Computed values

| formula | space group | method | remark | result |
|---|---|---|---|---|
| Sr₂Cu₂Si | No. 15 | r2SCAN | - | C44 24.4 GPa; C55 36.9 GPa; C66 19.1 GPa; C15 -8.6 GPa; C25 5.7 GPa; C35 -12.6 GPa |
| Mn₄OF₆ | No. 137 | r²SCAN+U | - | C11 162 GPa; C12 97.9 GPa; C13 75.9 GPa; C33 169 GPa; C44 36.6 GPa; C66 51.0 GPa |
| HfNi12Zn2Ga | P4/mmm | r2SCAN | - | C11 269 GPa; C12 154 GPa; C13 167 GPa; C33 256 GPa; C44 130 GPa; C66 119 GPa |
| ScPdPtIn | F-43m | r2SCAN | - | C11 171 GPa; C12 134 GPa; C44 70.5 GPa |
| Gd₃BiO₇ | No. 2 | r2SCAN | - | C11 253 GPa; C12 103 GPa; C13 101 GPa; C22 236 GPa; C23 94.2 GPa; C33 239 GPa |
| Th₂Al | No. 140 | r2SCAN | - | C11 106 GPa; C12 44.5 GPa; C13 62.0 GPa; C33 78.5 GPa; C44 40.5 GPa; C66 40.7 GPa |
| Hf6PtSn | Pm-3 | r2SCAN | - | C11 247 GPa; C12 69.7 GPa; C44 39.9 GPa |
| Ba3ZnMo2O9 | C2 | r²SCAN+U | - | C44 58.7 GPa; C55 53.8 GPa; C66 71.5 GPa; C15 18.5 GPa; C25 -20.0 GPa; C35 -0.5 GPa |
| HfMn₅Al₇ | No. 44 | r2SCAN | - | C11 203 GPa; C12 51.7 GPa; C13 26.5 GPa; C22 252 GPa; C23 25.3 GPa; C33 259 GPa |
| Ba₃Cu₄Al₄ | No. 217 | r2SCAN | elastically unstable | C11 85.8 GPa; C12 26.8 GPa; C44 -16.1 GPa |
| La₄AgO₇ | No. 12 | r2SCAN | - | C46 -21.7 GPa |
| Sr₂SnTe₄ | No. 40 | r²SCAN+rVV10 | - | C44 14.4 GPa; C55 11.0 GPa; C66 11.6 GPa |